DFT results

| Crystal | Space group | expt. | Functional | Result |
|---|---|---|---|---|
| Sr$_3$Rh | C2/m, No. 12 | - | vdW-DF-cx | density 3.81 g cm⁻³; DOS at E$_F$ 0.67 per eV per atom |
| La$_3$SnO | Pm-3m, No. 221 | - | r²SCAN+rVV10 | density 7.17 g cm⁻³; signed distance to the hull of all other phases (positive above) -13 meV per atom; E$_{coh}$ 5.52 eV/atom; DOS at E$_F$ 0.89 per eV per atom |
| MgAl2Si4C6 | P-3m1 | - | r²SCAN | density 3.14 g cm⁻³; signed distance to the hull of all other phases (positive above) 97 meV per atom; E$_{coh}$ 5.79 eV/atom |
| TlFeOF$_2$ | P4/mmm, No. 123 | - | r²SCAN+U | density 7.67 g cm⁻³; signed distance to the hull of all other phases (positive above) 124 meV per atom |
| GaAl$_3$N$_4$ | Cm, No. 8 | - | r²SCAN | density 4.03 g cm⁻³; signed distance to the hull of all other phases (positive above) 5 meV per atom; E$_{coh}$ 5.48 eV/atom |
| BaMo3Te3 | P63/m | - | r²SCAN+rVV10 | density 7.39 g cm⁻³; signed distance to the hull of all other phases (positive above) 52 meV per atom; E$_{coh}$ 4.69 eV/atom |
| Ni$_3$P (trinickel phosphide) | P-3c1, No. 165 | Ni3P (I-4): density 7.66 g/cm³ (X-ray) | r²SCAN | density 8.09 g cm⁻³; signed distance to the hull of all other phases (positive above) 9 meV per atom; E$_{coh}$ 4.76 eV/atom; DOS at E$_F$ 0.42 per eV per atom |
| Ba2ScHfO6 | Fm-3m | - | r²SCAN | density 6.75 g cm⁻³; signed distance to the hull of all other phases (positive above) 48 meV per atom; E$_{coh}$ 6.50 eV/atom; DOS at E$_F$ 0.44 per eV per atom |